Simulation summary

| Compound | Symmetry | Method | Remark | Formation energy from the elements [eV/atom] |
|---|---|---|---|---|
| RbKZnO2 | I4mm, no. 107 | r²SCAN | - | -1.43 |
| monoclinic AlNbO4 | C2/m | vdW-DF-cx | doubtful: it includes the strain energy of another functional's geometry | -2.99 |
| MgHg3S2Te2 | R3m, no. 160 | PBEsol | - | -0.30 |
| ZrHfGe2Sb2 | P4mm, no. 99 | optB86b-vdW | - | -0.58 |
| Al5Si | P-62m, no. 189 | HSE06 | - | 0.13 |
| Hf2N2O | I4/mmm, no. 139 | LDA | - | -2.53 |
| Hg4MgSe4Te | Imm2, no. 44 | r2SCAN+rVV10 | - | -0.41 |
| CaIn2Te4 | I4/m, no. 87 | mBEEF | - | -0.74 |
| ordered Ta1.5Nb1.5Ru | I4mm, no. 107 | r²SCAN | - | -0.25 |
| Sr2SnSiGe | Pm, no. 6 | PBEsol | - | -0.56 |
| LiSr2PO | P4/mmm, no. 123 | SevenNet-0+D3(BJ) (machine-learned potential) | - | -1.69 |
| Cu3TaS3Se | R3m, no. 160 | r2SCAN+rVV10 | doubtful: it includes the strain energy of another functional's geometry | -0.71 |